First-principles data

Q: What does WC give for a slab model of the (010) surface of ScZrZn3 (slab thickness of about 13 Å, indexed in the ordered cell, Sc atoms nearest the surface replaced with Er)?
A: The density of states within about 0.2 eV of the Fermi level is 3.997 states/eV per atom, the spin polarisation near the Fermi level is -80.20 % and the largest spin moment on one atom is 2.348 μB.

Task: estimate the HSE result for a slab model of the (110) surface of CaLaS2 (~12 Å slab cut parallel to {100} of the cubic parent structure, with Sr occupying the outermost Ca sites).
Answer: density of states within about 0.2 eV of the Fermi level 0.277 states/eV per atom

Task: estimate the vdW-DF-C09 result for Pd4AuIn(100) (space group No. 12) (12.6 Å thick film).
Answer: density of states within about 0.2 eV of the Fermi level 0.507 states/eV per atom

Task: estimate the N12 result for Ti2W(010) (space group No. 11) (6.7 Å thick film).
Answer: density of states within about 0.2 eV of the Fermi level 1.509 states/eV per atom

Task: estimate the HISS result for Ag4Sn(110) (space group No. 87) (4.6 Å thick film) (remark: doubtful).
Answer: density of states within about 0.2 eV of the Fermi level 0.336 states/eV per atom

Task: estimate the HSE result for the (10-10) surface of NbNi2Al (space group P63/mmc) (10.4 Å film).
Answer: density of states within about 0.2 eV of the Fermi level 0.625 states/eV per atom

Task: estimate the HSE result for CuPtSb(110) (space group No. 216) (6.4 Å thick film).
Answer: density of states within about 0.2 eV of the Fermi level 0.289 states/eV per atom

Task: estimate the GGA-PBEsol result for Au6Ag2In(010) (space group No. 12) (6.3 Å thick film).
Answer: density of states within about 0.2 eV of the Fermi level 0.331 states/eV per atom

Task: estimate the HSE result for a slab model of the (010) surface of V3WRu2 (approximately 13 Å thick, {110} in cubic notation).
Answer: density of states within about 0.2 eV of the Fermi level 0.465 states/eV per atom

Task: estimate the optPBE-vdW result for Co2ZnSi (space group No. 123).
Answer: density of states within about 0.2 eV of the Fermi level 0.539 states/eV per atom and mean Fermi velocity 3.038 10⁵ m/s

Q: What does HSE give for the (100) surface of ScAu8Ga2 (space group P-1) (9.9 Å film)?
A: The density of states within about 0.2 eV of the Fermi level is 0.266 states/eV per atom.

Task: estimate the vdW-DF-cx result for the (100) surface of Ag3Zn4Al4 (space group P-1) (9.4 Å film).
Answer: density of states within about 0.2 eV of the Fermi level 0.332 states/eV per atom

Task: estimate the r²SCAN result for Y3AgZn2(101) (space group No. 123) (10.1 Å thick film).
Answer: density of states within about 0.2 eV of the Fermi level 0.907 states/eV per atom

Task: estimate the WC result for LaRhGa(100) (space group No. 129) (6.4 Å thick film).
Answer: density of states within about 0.2 eV of the Fermi level 0.716 states/eV per atom

Task: estimate the r2SCAN+D3(BJ)-ATM result for La3Cu2Sn2(100) (space group No. 71) (10.9 Å thick film).
Answer: density of states within about 0.2 eV of the Fermi level 0.797 states/eV per atom, spin polarisation near the Fermi level 31.64 % and largest spin moment on one atom 0.348 μB

Task: estimate the r²SCAN result for SrAg3Ga(100) (space group No. 107) (4.7 Å thick film).
Answer: density of states within about 0.2 eV of the Fermi level 0.520 states/eV per atom

Task: estimate the HSE result for Ba3Ga2Ge2 (space group Immm).
Answer: density of states within about 0.2 eV of the Fermi level 0.279 states/eV per atom

Task: estimate the GGA-PBEsol result for NiCu3Al3(11-20) (space group No. 160) (6.7 Å thick film).
Answer: density of states within about 0.2 eV of the Fermi level 0.466 states/eV per atom

Task: estimate the r²SCAN result for Ti3In(110) (space group No. 225) (6.9 Å thick film).
Answer: density of states within about 0.2 eV of the Fermi level 0.825 states/eV per atom and spin polarisation near the Fermi level 0.42 %

Q: What does TASK give for a two-dimensional structure of ScTe3 (space group No. 63) (1-layer slab)?
A: The density of states within about 0.2 eV of the Fermi level is 0.176 states/eV per atom.

Task: estimate the vdW-DF-C09 result for a slab model of the (001) surface of Sr3AgIn (~11 Å thick ({110} of the parent tetragonal lattice), outermost In replaced by Sn) (remark: doubtful).
Answer: density of states within about 0.2 eV of the Fermi level 0.714 states/eV per atom

Task: estimate the r2SCAN+rVV10 result for the (100) surface of MgAg2Cu (space group I-4m2) (5.9 Å film).
Answer: density of states within about 0.2 eV of the Fermi level 0.364 states/eV per atom

Q: What does r²SCAN give for Pd4Au5(110) (space group No. 139) (12.0 Å thick film)?
A: The density of states within about 0.2 eV of the Fermi level is 0.637 states/eV per atom.

Task: estimate the HSE result for 9R Cu.
Answer: density of states within about 0.2 eV of the Fermi level 0.235 states/eV per atom and mean Fermi velocity 13.15 10⁵ m/s

Task: estimate the r²SCAN result for TaPd(110) (space group No. 123) (9.8 Å thick film).
Answer: density of states within about 0.2 eV of the Fermi level 0.923 states/eV per atom

Q: What does GGA-PBEsol give for CoNiTe4(010) (space group No. 12) (5.7 Å thick film)?
A: The density of states within about 0.2 eV of the Fermi level is 0.825 states/eV per atom.

Task: estimate the LDA result for Au3O4(001) (space group No. 14) (8.1 Å thick film).
Answer: density of states within about 0.2 eV of the Fermi level 0.918 states/eV per atom

Task: estimate the rVV10 result for a two-dimensional structure of ZrTiSe2Te2 (space group No. 10) (1-layer slab).
Answer: density of states within about 0.2 eV of the Fermi level 0.322 states/eV per atom

Task: estimate the rev-vdW-DF2 result for a slab model of the (001) surface of Hf4VC5 (~11 Å slab cut parallel to {100} of the cubic parent structure, with Si occupying the outermost C sites) (remark: doubtful).
Answer: density of states within about 0.2 eV of the Fermi level 0.484 states/eV per atom

Q: What does HSE give for BaSi2(10-11) (space group No. 191) (8.7 Å thick film)?
A: The density of states within about 0.2 eV of the Fermi level is 0.320 states/eV per atom.

Q: What does GGA-PBEsol give for Zr6Ga2Al(10-10) (space group No. 189) (6.5 Å thick film)?
A: The density of states within about 0.2 eV of the Fermi level is 1.836 states/eV per atom.

Q: What does LDA give for Y4Ga2O(100) (space group No. 139) (4.5 Å thick film)?
A: The density of states within about 0.2 eV of the Fermi level is 0.629 states/eV per atom.